First-principles data

formula; system; method; remark; result
the second transition state in the aqueous cleavage of the Si-O bond of Si(CH3)(OH)2-OSiH3 (a cluster model of a low-k organosilicate) by acid hydrolysis with H3O⁺; "3 further explicit waters, etchant at 1 mol/L, associative path; at this point: Si-O breaks and H transfer"; ωB97M-V/SMD//B3LYP-D4; -; "Wiberg bond index of the Si–O bond to the leaving group 0.27; intrinsic atomic orbital partial charge on the central silicon atom 1.80 e; q_IAO(leaving O) -0.85 e"
Pt(MeCp)Me3 adsorbed on bare TiN(100); non-dissociative adsorption, θ = 0.86 nm⁻²; rev-vdW-DF2; "the same calculation in r2SCAN+rVV10 missed its lab check; partly dissociated, with a bond stretched by over 18%"; adsorption energy E_ads (negative = exothermic) -1.66 eV